Simulation summary

Fe2WO6 [P4_2/mnm, No. 136] / r2SCAN+U / ΔHf: -1.91 eV per atom